{"compound": "triclinic C₂₄H₃₀Fe₄O₁₄", "space_group": "P1̄", "method": "r²SCAN+rVV10", "mean atoms-in-molecules (AIM) charge on Fe [e]": 1.71, "mean atoms-in-molecules (AIM) charge on H [e]": 0.01, "mean atoms-in-molecules (AIM) charge on C [e]": 0.44, "mean atoms-in-molecules (AIM) charge on O [e]": -1.27}
{"compound": "ZnVP2O7", "space_group": "P-1", "method": "r²SCAN+U", "conduction-band density-of-states effective mass [m_0]": 0.56, "electron effective density of states (Nc) at room temperature [cm⁻³]": 1.1e+19, "energy offset of the next same-spin conduction band [eV]": 1.63, "hole DOS effective mass [m_0]": 34, "effective density of states in the valence band at room temperature [cm⁻³]": 4.9e+21, "splitting between the top valence band and the next same-spin band [eV]": 0.03}
{"compound": "monoclinic Ba₂Pd₆GeBi", "space_group": "C2/m", "method": "DFT (r2SCAN)", "electric field gradient V_zz at Ba [×10²¹ V/m²]": 3.88, "Ba quadrupolar asymmetry parameter η_Q": 0.61, "absolute value of the nuclear quadrupole coupling constant of barium [MHz]": 22.1, "highest nuclear quadrupole resonance frequency of barium [MHz]": 11.7, "electric field gradient V_zz at Ge [×10²¹ V/m²]": -11.7, "Ge quadrupolar asymmetry parameter η_Q": 0.41}
{"compound": "tetragonal Pd₅TlSe", "space_group": "P4/mmm", "method": "DFT (r2SCAN)", "average interband ε₂ between 800 and 2500 nm": 35}
{"compound": "orthorhombic BaSr₂Ga₄", "space_group": "Immm", "method": "DFT (r2SCAN)", "mean atoms-in-molecules (AIM) charge on Ba [e]": 1.21, "mean atoms-in-molecules (AIM) charge on Sr [e]": 1.31, "mean atoms-in-molecules (AIM) charge on Ga [e]": -0.96}
{"compound": "tetragonal MgCu₅Zn₄", "space_group": "P4/mmm", "method": "DFT (r2SCAN)", "mean atoms-in-molecules (AIM) charge on Mg [e]": 1.56, "mean atoms-in-molecules (AIM) charge on Cu [e]": -0.43, "mean atoms-in-molecules (AIM) charge on Zn [e]": 0.15}
{"compound": "Ba8Au2S", "space_group": "C2/m", "method": "DFT (r2SCAN)", "avg. Bader vol. (Ba) [Å^3]": 53.0, "avg. Bader vol. (Au) [Å^3]": 51.3, "avg. Bader vol. (S) [Å^3]": 36.7}
{"compound": "tetragonal Ca₂Pt₃AuAl₄", "space_group": "P4̄m2", "method": "DFT (r2SCAN)", "electric field gradient V_zz at Ca [×10²¹ V/m²]": 1.17, "Ca quadrupolar asymmetry parameter η_Q": 0.21, "absolute value of the nuclear quadrupole coupling constant of calcium [MHz]": 1.15, "highest nuclear quadrupole resonance frequency of calcium [MHz]": 0.246}